When a surface Co atom (bonded to 9 Co, and to Si of the adsorbate; level with the adsorbate-free surface's top heavy atom; one of 2 alike) beside the adsorbed product of the step SiH2Cl* → SiH2* + Cl* (earlier: SiH2Cl2 dissociates at its bond to Cl) on bare Co(0001) (coverage 1.19 per nm²) is calculated with PBEsol ΔSCF on r²SCAN+rVV10 geometries (remark: its lab check passed, but had no case like this; the product may have lower forms; about the mean of a spin-split line), the XPS chemical shift of Co 2p3/2 from the substrate component is -0.11 eV.